DFT results

According to PBE+U, VFeF₈ [P2₁] has a formation energy of -2.81 eV/atom.